Q: What does r²SCAN+rVV10 give for layered hexagonal (held flat) Al0.67Sc0.33N with compensating vacancies on 2.08% of the cation sites and compensating vacancies on 2.08% of the N sites (stress-free, one quasi-random Al31Sc16N47 cell)?
A: The volume per cation site is 21.90 Å³ and the c/a ratio is 1.251.

Task: estimate the r2SCAN result for scandium-doped wurtzite AlN (41.7% of cation sites) ((0001)-oriented film at +3% epitaxial strain, biaxial, one Al28Sc20N48 special quasirandom structure, uniform switching through the hexagonal layered (h-BN-type) phase) (remark: not checked against measurements).
Answer: switching barrier 41.8 meV per formula unit and energy of the reversed state relative to the start, with the dopants left in place -1.5 meV per formula unit

Q: What does r²SCAN+rVV10 give for a top Al atom (originally bonded to 3 F and 3 O) carrying 2 acac (the surface has 2 F fewer) on fluorinated α-Al2O3 (0001) surface with an F coverage of 10.2 nm⁻² (rebuilt surface, 1.37 nm² simulation cell) (remark: crowded by its periodic images; the starting site has a lower form; the surface has many rebuilt forms, and lower ones may exist)?
A: The Bader charge of the Al atom is 2.61 e, the total Bader charge of the ligands is -1.71 e, the outward displacement of the Al atom is -0.12 Å, the length of the Al atom's shortest bond to the surface is 1.76 Å and the number of the Al atom's remaining bonds to the surface is 4.

Task: estimate the RPBE//r²SCAN+rVV10 result for the reaction Al* + 3 F* + 3 NH3(g) → Al vacancy + Al(NH2)3(g) + 3 HF(g) at a top Al atom (originally bonded to 5 F) on five-coordinate site of α-AlF3(01-12) (in-plane supercell area: 1.92 nm2) (remark: r2SCAN+rVV10 missed its lab check on which materials etch).
Answer: overall reaction energy per atom removed 6.25 eV